Computed values

Crystal	Space group	Method	Theoretical energy gap [eV]
RhCuAuIn	Pmmm	DFT (r2SCAN)	0.0
Cd5SeS4	R3m	GW (G0W0@r2SCAN)	2.0
Cs3Cu2MnBr9	P-3m1	r2SCAN+U+rVV10	0.0
monoclinic PuSc2Cl6	C2/m	hybrid DFT (HSE06)	0.6
rhombohedral Nb6SrTl2Cl18	R-3	DFT (r2SCAN)	1.0
triclinic MnK2GeCl6	P-1	hybrid DFT (HSE06)	3.8
monoclinic TlLiKBr3	P21/m	hybrid DFT (HSE06)	4.4
monoclinic TiCrLi2Se4	P2/m	hybrid DFT (HSE06)	1.1